Co_4 on Si(111) terminated with 1 ML CH₃, counted as one CH₃ per top Si atom, lowest form found, unreacted with the surface | r²SCAN+rVV10 (remark: this method missed its lab check; may include a change of the surface itself; an atom lies within the surface; the lowest form lies wholly beneath the top layer; its magnetic state differs between methods; the flat form isn't level; the reference is hcp Co, though this method puts fcc lower) | formation energy per atom relative to the bulk metal 1.08 eV
a 6-atom Pd cluster on bare β-Si3N4(0001), lowest form found, unreacted with the surface | r²SCAN+rVV10 (remark: this method missed its lab check; a larger cell may hold a lower, longer shape; this method wrongly makes the bulk metal magnetic; the surface is metastable, as it has a lower form; the flat form isn't level) | formation energy per atom relative to the bulk metal 0.16 eV